Computed values

Cu2IrO4 in P2/m
functional: DFT-r2SCAN
E_form: -0.75 eV/atom